* baddeleyite-type HfO₂, Sr substituting for Hf next to the Cu interstitial, charge 0, spin 1/2, about C1 symmetry, nucleus: Cu with 4 O at 1.90 to 1.93 Å and 2 Hf at 2.55 Å, part of the defect and with the most spin: PBEsol on HSE06 geometries (remark: transition-metal guests' couplings missed their lab check; the orbital term is left out, and may be large) axial hyperfine parameter b of copper-63 (A∥ = a_iso + 2b) -201 MHz